We ran BEEF-vdW on a neutral F vacancy in RhF3 (Fd-3m) (32-atom cell) and found that its total spin magnetic moment of the cell is 1 μB and its maximum site-projected spin moment is 0.353 μB.

We ran r2SCAN+D3(BJ)-ATM on a neutral copper vacancy (VCu) (site 2 of 4) in Au3Cu4InSn8 (#156) (48-atom supercell, referenced to the pure elements) and found that its E_f is 0.36 eV.

When TaV2W2Si10 (#139) is calculated with hybrid DFT (HSE06), the density of states within about 0.4 eV of the Fermi energy is 0.222 states/eV per atom.

When a lead atom occupying an aluminum lattice site (PbAl) in Co2Al2Si (#164) (1/12 substitution) is calculated with DFT-PBEsol, the density of states within about 0.4 eV of the Fermi energy is 0.573 states/eV per atom.

When a silicon atom occupying a tin lattice site (SiSn) in In7Sn2 (#162) (1/6 substitution) is calculated with hybrid DFT (HSE06), the density of states within about 0.4 eV of the Fermi energy is 0.423 states/eV per atom.

We ran r2SCAN+SOC on the SrPdRuGe2 (100) surface (#119) (thickness t = 4.2 Å) and found that its vacuum work function is 3.94 eV.

When the CaAu2In (10-10) surface (#194) (thickness t = 4.1 Å) is calculated with SevenNet-l3i5 (machine-learned potential), the surface energy σ is 0.80 J/m².

When the Mg4IrPtIn2 (11-20) surface (#187) (thickness t = 9.2 Å) is calculated with DFT-PBEsol, the computed band-gap energy is 0.00 eV.

When Rh4Cu2Ag3 (#71) is calculated with DFT (r2SCAN), the average nearest-neighbor distance around Ag (CN = 12) is 2.750 Å.

We ran DFT-PBEsol on Ca5Au4In (#123) and found that its enthalpy of formation is -0.70 eV/atom.

We ran hybrid DFT (HSE06) on a nickel atom occupying an iridium lattice site (NiIr) in Hf2MnIr (#123) (1/8 substitution) and found that its density of states within about 0.4 eV of the Fermi energy is 0.226 states/eV per atom.

We ran DFT-PBEsol on Al substituting for Ga (site 2 of 4) in Ga8PAs7 (R3) (1 in 16) (remark: doubtful: it includes the strain energy of another functional's geometry) and found that its substitutional energy is -0.23 eV.

When a neutral nitrogen interstitial (N(i)) in tI32-BaGe3 (32 atoms per supercell) is calculated with hybrid DFT (HSE06) (remark: doubtful), the density of states within about 0.4 eV of the Fermi energy is 0.285 states/eV per atom.

We ran DFT (r2SCAN) on CdHg2Zn2Te5 (R3m) and found that its direction-averaged hole mass mh (harmonic mean) is 0.110 m_e.

When a (001)-cut slab of AuSn4 (thickness ~10 Å, In replacing the outermost Sn atoms) is calculated with DFT (r2SCAN), the vacuum work function is 3.92 eV.

We ran r2SCAN+rVV10 on neutral antisite scandium on the gallium sublattice (ScGa) in Sc2CoGa (#225) (32 atoms per supercell) (remark: not the ground state; doubtful: the average over energy may be far from the value at the Fermi level itself, and can even change the other way) and found that its density of states within about 0.4 eV of the Fermi energy is 0.573 states/eV per atom.

We ran DFT-PBEsol on the (100) surface of Mo2Rh2Pt5 (C2/m) (12.4 Å film) and found that its density of states within about 0.2 eV of the Fermi energy is 0.993 states/eV per atom.

When the (010) surface of Pd4AuIn (C2/m) (7.8 Å film) is calculated with r2SCAN+SOC, the computed band-gap energy is 0.00 eV.

When the Pb4SnSe2Te3 (010) surface (#12) (thickness t = 4.4 Å) is calculated with hybrid DFT (HSE06) (remark: doubtful: it includes the strain energy of another functional's geometry), the surface energy σ is 0.16 J/m².

We ran DFT-PBEsol on the AgSn2Bi (001) surface (#11) (thickness t = 11.1 Å) and found that its surface energy σ is 0.42 J/m².

We ran DFT (r2SCAN) on Ba2GeBi2 (C2/m) and found that its average nearest-neighbor distance around Ge (CN = 3) is 2.848 Å.

When YInSe3 (#160) is calculated with PET-MAD-S 1.6+D3(BJ) (machine-learned potential), the incompressibility is 35 GPa.

We ran DFT (r2SCAN) on the HfCuZn (10-10) surface (#189) (thickness t = 17.5 Å) and found that its surface energy σ is 2.35 J/m².

When the SrNi2Ge (11-20) surface (#166) (thickness t = 6.1 Å) is calculated with DFT-PBEsol, the vacuum work function is 3.48 eV.

We ran PBEsol+SOC on the (001) surface of UGeO4 (I41/a) (11.0 Å film) (remark: doubtful) and found that its vacuum work function is 4.26 eV.

When the YB4 (101) surface (#127) (thickness t = 5.2 Å) is calculated with hybrid DFT (HSE06), the density of states within about 0.2 eV of the Fermi energy is 0.244 states/eV per atom.

We ran hybrid DFT (HSE06) on PbCl2-type CaF2 and found that its computed widest band gap in the vicinity of the Fermi level is 9.966 eV and its computed energy of the lowest unoccupied state relative to the highest occupied state is 9.966 eV. Measurements on CaF2 (Fm-3m) find a band gap of 12.1 eV.

We ran hybrid DFT (HSE06) on the YLuO3 (11-20) surface (#161) (thickness t = 5.7 Å) and found that its EA is 1.67 eV.

When a neutral Mg vacancy (site 2 of 2) in Mg3CdF8 (Cmmm) (24-atom cell) is calculated with DFT-PBEsol, the computed widest band gap in the vicinity of the Fermi level is 5.192 eV and the computed energy of the lowest unoccupied state relative to the highest occupied state is 0.000 eV.

We ran r2SCAN+rVV10+SOC on Rb2CaBr4 (#12) (remark: doubtful: it includes the strain energy of another functional's geometry) and found that its enthalpy of formation is -2.31 eV/atom.

When the MoCu (110) surface (#123) (thickness t = 5.4 Å) is calculated with optB86b-vdW, the density of states within about 0.2 eV of the Fermi energy is 1.481 states/eV per atom.

When Cu4GaFe3S8 (#5) is calculated with MACE-MPA-0 (machine-learned potential) (remark: not the ground state), the incompressibility is 56 GPa.